{"formula": "molybdenum manganese arsenide (MoMnAs)", "sg": "F-43m, No. 216", "xc": "DFT (r2SCAN)", "volume [Å³/atom]": 14.7}
{"formula": "Rh-Cu compound Rh5Cu2", "sg": "Immm, No. 71", "xc": "PBEsol+DMFT", "max. long-lived d moment (PM state) [μ_B]": 0.191, "largest instantaneous d-electron local moment [μ_B]": 1.307, "mass enhancement m*/m": 1.228}
{"formula": "Cd5OTe4", "sg": "I-4m2", "case": "-2.4% uniaxial strain along [001]", "xc": "GW (G0W0 from r2SCAN)", "calculated minimum direct band gap [eV]": 1.353}
{"formula": "barium strontium tantalum oxide (BaSrTa2O6)", "sg": "P4/mmm, No. 123", "xc": "hybrid DFT (HSE06)", "remark": "doubtful: it includes the strain energy of another functional's geometry", "E_form [eV per atom]": -2.96}
{"formula": "Ag2SbGaSe4", "sg": "Aem2, No. 39", "xc": "hybrid DFT (HSE06)", "calculated energy gap [eV]": 1.19}
{"formula": "Zr-Ru-Ir compound ZrRuIr2", "sg": "P4/mmm, No. 123", "xc": "DFT-PBEsol", "minimum optical phonon frequency ω_min at the Γ point (imaginary modes negative) [1/cm]": 131.4}
{"formula": "chromium ditelluride", "sg": "C2/m, No. 12", "case": "collinear up-up-down state", "xc": "DFT-PBEsol", "remark": "doubtful", "relative energy (ferromagnetic start = 0) [meV per Cr atom]": 43.59}
{"formula": "NaInAs", "sg": "C2/m", "case": "+0.5% biaxial strain in the (001) plane", "xc": "DFT-PBEsol", "first-shell In bond distance (max.) [Å]": 2.871, "(001) out-of-plane strain [%]": -0.705}
{"formula": "chalcopyrite-type zinc tin phosphide", "case": "(001)-plane biaxial strain: +2%", "xc": "hybrid DFT (HSE06)", "threshold energy for strong absorption (10 per micrometer) [eV]": 2.611, "power reflection coefficient at 589 nm [%]": 29.96, "real refractive index (589 nm)": 3.410, "k (589 nm)": 0.160, "real refractive index (193 nm)": 1.865, "k (193 nm)": 2.689}
{"formula": "Rb2CdGeSe4", "sg": "I-4, No. 82", "xc": "DFT (r2SCAN)", "volume [Å³/atom]": 32.5}
{"formula": "VTaCTe2", "sg": "P3m1, No. 156", "xc": "r2SCAN+D3(BJ)", "density of electronic states g(E) within roughly 0.2 eV on either side of the Fermi level [states/eV per atom]": 0.320}
{"formula": "CsRbAu2SSe", "sg": "Amm2, No. 38", "xc": "hybrid DFT (HSE06)", "crystal density [g/cm³]": 5.179, "mean nearest-neighbour distance [Å]": 2.726, "cell length a [Å]": 5.809, "b-axis lattice constant [Å]": 5.300, "lattice parameter c [Å]": 15.06, "average nearest-neighbor distance at the 4-coordinate Au site [Å]": 2.646}
{"formula": "Mg2Cu3SbO6", "sg": "R-3c", "case": "-1.6% biaxial strain in the (10-10) plane", "xc": "DFT (r2SCAN)", "calculated energy gap [eV]": 1.55}
{"formula": "CSe2", "sg": "Cmce", "case": "at 4 GPa", "xc": "SCAN0", "calculated energy gap [eV]": 2.55}
{"formula": "In4Al2NAs5", "sg": "P3m1", "case": "at 1.5 GPa", "xc": "DFT-PBEsol", "power reflection coefficient at 589 nm [%]": 34.95, "real refractive index (589 nm)": 3.824, "k (589 nm)": 0.492, "real refractive index (193 nm)": 1.267, "k (193 nm)": 2.380}
{"formula": "C3ClN", "sg": "P2_1/m, No. 11", "case": "at 3 GPa", "xc": "GLLB-SC", "calculated minimum direct band gap [eV]": 5.320}